Fe5GaAl4 (space group Pmmm) by DFT-r2SCAN → magnetic moment 0.00 Bohr magnetons per atom
MgGa2SnAs4 (space group I-4) by r²SCAN+rVV10 → magnetic moment 0.00 Bohr magnetons per atom
AgGa7Si8O28 (space group P1) by DFT-r2SCAN → magnetic moment 0.05 Bohr magnetons per atom
PbCuF4 (space group I4/mcm) by DFT-PBEsol → magnetic moment 0.00 Bohr magnetons per atom
NpFe4Al8 (space group I4/mmm) by DFT-r2SCAN (remark: the magnetic order is undecided) → magnetic moment 0.28 Bohr magnetons per atom
calcium zinc oxysulfide (CaZnOS) (space group P63mc) by r²SCAN+rVV10 → magnetic moment 0.00 Bohr magnetons per atom
CdZn7Ta8O28 (space group C2) by r²SCANh → magnetic moment 0.00 Bohr magnetons per atom
Tl6SnBr8 (space group Fm-3m) by r²SCAN+rVV10 → magnetic moment 0.00 Bohr magnetons per atom
YRhGa3Ge (space group I4mm) by DFT-r2SCAN → magnetic moment 0.00 Bohr magnetons per atom
LaZn3Ge (space group Cmcm) by r²SCAN+rVV10 → magnetic moment 0.00 Bohr magnetons per atom
Ni5Zn2Si (space group I4/mmm) by DFT-r2SCAN → magnetic moment 0.00 Bohr magnetons per atom
AlTi4N3 (space group P63/mmc) by DFT-r2SCAN → magnetic moment 0.00 Bohr magnetons per atom